First-principles data

When GaHgCsSe3 (C2/c) (temperature: 300) is calculated with r²SCAN+rVV10, the lattice contribution to the thermal conductivity at 300 K, maximized over direction (Boltzmann equation, r2SCAN functional) is 0.66 W/(m·K), the mean κ_lat at 300 K with no phonon–isotope scattering (r2SCAN phonon BTE) is 0.54 W/(m·K), the proportion of heat-carrying phonon scattering due to four-phonon interactions in an r2SCAN BTE calculation at 300 K is 18.4 %, the phonon mean free path at 50% cumulative lattice thermal conductivity at 300 K (BTE, r2SCAN) is 10.2 nm, the lattice thermal conductivity κ_a at 300 K from r2SCAN BTE calculations is 0.66 W/(m·K) and the phonon thermal conductivity along b at 300 K from r²SCAN Boltzmann transport calculations is 0.66 W/(m·K). We ran DFT (r2SCAN) on AlMgRbP2 (P2/m) (temperature: 300) and found that its lattice contribution to the thermal conductivity at 300 K, maximized over direction (Boltzmann equation, r2SCAN functional) is 6.77 W/(m·K), its mean κ_lat at 300 K with no phonon–isotope scattering (r2SCAN phonon BTE) is 4.97 W/(m·K), its proportion of heat-carrying phonon scattering due to four-phonon interactions in an r2SCAN BTE calculation at 300 K is 8.0 %, its phonon mean free path at 50% cumulative lattice thermal conductivity at 300 K (BTE, r2SCAN) is 17.1 nm, its lattice thermal conductivity κ_a at 300 K from r2SCAN BTE calculations is 5.51 W/(m·K) and its phonon thermal conductivity along b at 300 K from r²SCAN Boltzmann transport calculations is 6.77 W/(m·K). We ran DFT (r2SCAN) on Al2Ga2BaSe7 (Pmn21) (temperature: 300) and found that its lattice contribution to the thermal conductivity at 300 K, maximized over direction (Boltzmann equation, r2SCAN functional) is 0.95 W/(m·K), its mean κ_lat at 300 K with no phonon–isotope scattering (r2SCAN phonon BTE) is 0.79 W/(m·K), its proportion of heat-carrying phonon scattering due to four-phonon interactions in an r2SCAN BTE calculation at 300 K is 15.0 %, its phonon mean free path at 50% cumulative lattice thermal conductivity at 300 K (BTE, r2SCAN) is 9.0 nm, its lattice thermal conductivity κ_a at 300 K from r2SCAN BTE calculations is 0.55 W/(m·K) and its phonon thermal conductivity along b at 300 K from r²SCAN Boltzmann transport calculations is 0.83 W/(m·K). When Mg2Sn(CN2)N2 (P-3m1) (temperature: 300) is calculated with DFT (r2SCAN), the lattice contribution to the thermal conductivity at 300 K, maximized over direction (Boltzmann equation, r2SCAN functional) is 14.64 W/(m·K), the mean κ_lat at 300 K with no phonon–isotope scattering (r2SCAN phonon BTE) is 12.86 W/(m·K), the proportion of heat-carrying phonon scattering due to four-phonon interactions in an r2SCAN BTE calculation at 300 K is 11.9 %, the phonon mean free path at 50% cumulative lattice thermal conductivity at 300 K (BTE, r2SCAN) is 18.1 nm, the lattice thermal conductivity κ_a at 300 K from r2SCAN BTE calculations is 14.64 W/(m·K) and the phonon thermal conductivity along b at 300 K from r²SCAN Boltzmann transport calculations is 14.64 W/(m·K). When LuBiO3 (R3c) is calculated with DFT (r2SCAN), the lattice contribution to the thermal conductivity at 300 K, maximized over direction (Boltzmann equation, r2SCAN functional) is 3.50 W/(m·K). When Ga4SnO8 (C2/m) (temperature: 300) is calculated with DFT (r2SCAN), the lattice contribution to the thermal conductivity at 300 K, maximized over direction (Boltzmann equation, r2SCAN functional) is 20.09 W/(m·K), the mean κ_lat at 300 K with no phonon–isotope scattering (r2SCAN phonon BTE) is 13.74 W/(m·K), the proportion of heat-carrying phonon scattering due to four-phonon interactions in an r2SCAN BTE calculation at 300 K is 5.0 %, the phonon mean free path at 50% cumulative lattice thermal conductivity at 300 K (BTE, r2SCAN) is 53.6 nm, the lattice thermal conductivity κ_a at 300 K from r2SCAN BTE calculations is 8.71 W/(m·K) and the phonon thermal conductivity along b at 300 K from r²SCAN Boltzmann transport calculations is 20.09 W/(m·K). We ran DFT (r2SCAN) on GaScLa2O6 (P21/c) (temperature: 300) and found that its lattice contribution to the thermal conductivity at 300 K, maximized over direction (Boltzmann equation, r2SCAN functional) is 5.30 W/(m·K), its mean κ_lat at 300 K with no phonon–isotope scattering (r2SCAN phonon BTE) is 4.71 W/(m·K), its proportion of heat-carrying phonon scattering due to four-phonon interactions in an r2SCAN BTE calculation at 300 K is 5.3 %, its phonon mean free path at 50% cumulative lattice thermal conductivity at 300 K (BTE, r2SCAN) is 61.4 nm, its lattice thermal conductivity κ_a at 300 K from r2SCAN BTE calculations is 5.26 W/(m·K) and its phonon thermal conductivity along b at 300 K from r²SCAN Boltzmann transport calculations is 4.01 W/(m·K). We ran DFT (r2SCAN) on GaMgON (Pca21) and found that its lattice contribution to the thermal conductivity at 300 K, maximized over direction (Boltzmann equation, r2SCAN functional) is 65.38 W/(m·K). We ran DFT (r2SCAN) on Al5Ga3O12 (Cm) (temperature: 300) and found that its lattice contribution to the thermal conductivity at 300 K, maximized over direction (Boltzmann equation, r2SCAN functional) is 25.77 W/(m·K), its mean κ_lat at 300 K with no phonon–isotope scattering (r2SCAN phonon BTE) is 18.30 W/(m·K), its proportion of heat-carrying phonon scattering due to four-phonon interactions in an r2SCAN BTE calculation at 300 K is 3.7 %, its phonon mean free path at 50% cumulative lattice thermal conductivity at 300 K (BTE, r2SCAN) is 88.3 nm, its lattice thermal conductivity κ_a at 300 K from r2SCAN BTE calculations is 12.89 W/(m·K) and its phonon thermal conductivity along b at 300 K from r²SCAN Boltzmann transport calculations is 25.77 W/(m·K). We ran r²SCAN+rVV10 on SnZnK2Te4 (I-42m) (temperature: 300) and found that its lattice contribution to the thermal conductivity at 300 K, maximized over direction (Boltzmann equation, r2SCAN functional) is 2.57 W/(m·K), its mean κ_lat at 300 K with no phonon–isotope scattering (r2SCAN phonon BTE) is 1.57 W/(m·K), its proportion of heat-carrying phonon scattering due to four-phonon interactions in an r2SCAN BTE calculation at 300 K is 11.0 %, its phonon mean free path at 50% cumulative lattice thermal conductivity at 300 K (BTE, r2SCAN) is 21.9 nm, its lattice thermal conductivity κ_a at 300 K from r2SCAN BTE calculations is 1.03 W/(m·K) and its phonon thermal conductivity along b at 300 K from r²SCAN Boltzmann transport calculations is 1.03 W/(m·K). We ran r²SCAN+rVV10 on PdBr2 (P21/c) and found that its lattice contribution to the thermal conductivity at 300 K, maximized over direction (Boltzmann equation, r2SCAN functional) is 1.98 W/(m·K). We ran DFT (r2SCAN) on InPdZrLi (F-43m) (temperature: 300) and found that its lattice contribution to the thermal conductivity at 300 K, maximized over direction (Boltzmann equation, r2SCAN functional) is 9.94 W/(m·K), its mean κ_lat at 300 K with no phonon–isotope scattering (r2SCAN phonon BTE) is 10.51 W/(m·K), its proportion of heat-carrying phonon scattering due to four-phonon interactions in an r2SCAN BTE calculation at 300 K is 12.7 %, its phonon mean free path at 50% cumulative lattice thermal conductivity at 300 K (BTE, r2SCAN) is 41.1 nm, its lattice thermal conductivity κ_a at 300 K from r2SCAN BTE calculations is 9.94 W/(m·K) and its phonon thermal conductivity along b at 300 K from r²SCAN Boltzmann transport calculations is 9.94 W/(m·K). When SrRbCs2SiS4I (P21/c) (temperature: 300) is calculated with DFT (r2SCAN), the lattice contribution to the thermal conductivity at 300 K, maximized over direction (Boltzmann equation, r2SCAN functional) is 0.30 W/(m·K), the mean κ_lat at 300 K with no phonon–isotope scattering (r2SCAN phonon BTE) is 0.28 W/(m·K), the proportion of heat-carrying phonon scattering due to four-phonon interactions in an r2SCAN BTE calculation at 300 K is 20.5 %, the phonon mean free path at 50% cumulative lattice thermal conductivity at 300 K (BTE, r2SCAN) is 6.9 nm, the lattice thermal conductivity κ_a at 300 K from r2SCAN BTE calculations is 0.22 W/(m·K) and the phonon thermal conductivity along b at 300 K from r²SCAN Boltzmann transport calculations is 0.30 W/(m·K). When Ag2LiSbO4 (P2/m) (temperature: 300, grain: 50) is calculated with DFT (r2SCAN), the lattice contribution to the thermal conductivity at 300 K, maximized over direction (Boltzmann equation, r2SCAN functional) is 12.10 W/(m·K), the mean κ_lat at 300 K with no phonon–isotope scattering (r2SCAN phonon BTE) is 7.28 W/(m·K), the proportion of heat-carrying phonon scattering due to four-phonon interactions in an r2SCAN BTE calculation at 300 K is 20.6 %, the phonon mean free path at 50% cumulative lattice thermal conductivity at 300 K (BTE, r2SCAN) is 28.6 nm, the lattice thermal conductivity κ_a at 300 K from r2SCAN BTE calculations is 3.09 W/(m·K) and the phonon thermal conductivity along b at 300 K from r²SCAN Boltzmann transport calculations is 6.52 W/(m·K). We ran DFT (r2SCAN) on high-pressure orthorhombic FeP4 and found that its lattice contribution to the thermal conductivity at 300 K, maximized over direction (Boltzmann equation, r2SCAN functional) is 40.28 W/(m·K) and its r2SCAN gain in phonon thermal conductivity at 300 K with all elements monoisotopic is 0.8 %. We ran DFT (r2SCAN) on ZnGaON (P3m1) (temperature: 300) and found that its lattice contribution to the thermal conductivity at 300 K, maximized over direction (Boltzmann equation, r2SCAN functional) is 74.57 W/(m·K), its mean κ_lat at 300 K with no phonon–isotope scattering (r2SCAN phonon BTE) is 75.80 W/(m·K), its proportion of heat-carrying phonon scattering due to four-phonon interactions in an r2SCAN BTE calculation at 300 K is 7.0 %, its phonon mean free path at 50% cumulative lattice thermal conductivity at 300 K (BTE, r2SCAN) is 372.7 nm, its lattice thermal conductivity κ_a at 300 K from r2SCAN BTE calculations is 74.57 W/(m·K) and its phonon thermal conductivity along b at 300 K from r²SCAN Boltzmann transport calculations is 74.57 W/(m·K). We ran DFT (r2SCAN) on TiPt2O6 (P42/mnm) and found that its lattice contribution to the thermal conductivity at 300 K, maximized over direction (Boltzmann equation, r2SCAN functional) is 32.72 W/(m·K). We ran DFT (r2SCAN) on ZnSnAsP (I212121) and found that its lattice contribution to the thermal conductivity at 300 K, maximized over direction (Boltzmann equation, r2SCAN functional) is 25.03 W/(m·K). When GeSiO4 (C2221) (temperature: 300) is calculated with DFT (r2SCAN), the lattice contribution to the thermal conductivity at 300 K, maximized over direction (Boltzmann equation, r2SCAN functional) is 7.00 W/(m·K), the mean κ_lat at 300 K with no phonon–isotope scattering (r2SCAN phonon BTE) is 5.10 W/(m·K), the proportion of heat-carrying phonon scattering due to four-phonon interactions in an r2SCAN BTE calculation at 300 K is 46.0 %, the phonon mean free path at 50% cumulative lattice thermal conductivity at 300 K (BTE, r2SCAN) is 9.8 nm, the lattice thermal conductivity κ_a at 300 K from r2SCAN BTE calculations is 3.88 W/(m·K) and the phonon thermal conductivity along b at 300 K from r²SCAN Boltzmann transport calculations is 4.35 W/(m·K). We ran DFT (r2SCAN) on ThCoSb (F-43m) (temperature: 300) and found that its lattice contribution to the thermal conductivity at 300 K, maximized over direction (Boltzmann equation, r2SCAN functional) is 4.26 W/(m·K), its mean κ_lat at 300 K with no phonon–isotope scattering (r2SCAN phonon BTE) is 4.28 W/(m·K), its proportion of heat-carrying phonon scattering due to four-phonon interactions in an r2SCAN BTE calculation at 300 K is 13.0 %, its phonon mean free path at 50% cumulative lattice thermal conductivity at 300 K (BTE, r2SCAN) is 10.9 nm, its lattice thermal conductivity κ_a at 300 K from r2SCAN BTE calculations is 4.26 W/(m·K) and its phonon thermal conductivity along b at 300 K from r²SCAN Boltzmann transport calculations is 4.26 W/(m·K). When SnZrO4 (Pmmm) (temperature: 300) is calculated with DFT (r2SCAN), the lattice contribution to the thermal conductivity at 300 K, maximized over direction (Boltzmann equation, r2SCAN functional) is 30.82 W/(m·K), the mean κ_lat at 300 K with no phonon–isotope scattering (r2SCAN phonon BTE) is 24.34 W/(m·K), the proportion of heat-carrying phonon scattering due to four-phonon interactions in an r2SCAN BTE calculation at 300 K is 5.1 %, the phonon mean free path at 50% cumulative lattice thermal conductivity at 300 K (BTE, r2SCAN) is 47.2 nm, the lattice thermal conductivity κ_a at 300 K from r2SCAN BTE calculations is 19.82 W/(m·K) and the phonon thermal conductivity along b at 300 K from r²SCAN Boltzmann transport calculations is 20.43 W/(m·K). We ran DFT (r2SCAN) on Be4HgTe5 (I-4m2) (temperature: 300) and found that its lattice contribution to the thermal conductivity at 300 K, maximized over direction (Boltzmann equation, r2SCAN functional) is 5.57 W/(m·K), its mean κ_lat at 300 K with no phonon–isotope scattering (r2SCAN phonon BTE) is 4.39 W/(m·K), its proportion of heat-carrying phonon scattering due to four-phonon interactions in an r2SCAN BTE calculation at 300 K is 13.7 %, its phonon mean free path at 50% cumulative lattice thermal conductivity at 300 K (BTE, r2SCAN) is 22.5 nm, its lattice thermal conductivity κ_a at 300 K from r2SCAN BTE calculations is 5.57 W/(m·K) and its phonon thermal conductivity along b at 300 K from r²SCAN Boltzmann transport calculations is 5.57 W/(m·K). When Ga12ZnK4Sb4P6 (I-43m) (temperature: 300) is calculated with DFT (r2SCAN), the lattice contribution to the thermal conductivity at 300 K, maximized over direction (Boltzmann equation, r2SCAN functional) is 1.90 W/(m·K), the proportion of heat-carrying phonon scattering due to four-phonon interactions in an r2SCAN BTE calculation at 300 K is 10.6 %, the phonon mean free path at 50% cumulative lattice thermal conductivity at 300 K (BTE, r2SCAN) is 59.8 nm, the lattice thermal conductivity κ_a at 300 K from r2SCAN BTE calculations is 1.90 W/(m·K), the phonon thermal conductivity along b at 300 K from r²SCAN Boltzmann transport calculations is 1.90 W/(m·K) and the c-axis κ_lat at 300 K from first-principles Boltzmann transport (r²SCAN) is 1.90 W/(m·K). We ran r²SCAN+rVV10 on Na2AgBi (Cmcm) (temperature: 300) and found that its lattice contribution to the thermal conductivity at 300 K, maximized over direction (Boltzmann equation, r2SCAN functional) is 1.56 W/(m·K), its mean κ_lat at 300 K with no phonon–isotope scattering (r2SCAN phonon BTE) is 1.18 W/(m·K), its proportion of heat-carrying phonon scattering due to four-phonon interactions in an r2SCAN BTE calculation at 300 K is 14.6 %, its phonon mean free path at 50% cumulative lattice thermal conductivity at 300 K (BTE, r2SCAN) is 24.1 nm, its lattice thermal conductivity κ_a at 300 K from r2SCAN BTE calculations is 0.97 W/(m·K) and its phonon thermal conductivity along b at 300 K from r²SCAN Boltzmann transport calculations is 1.01 W/(m·K).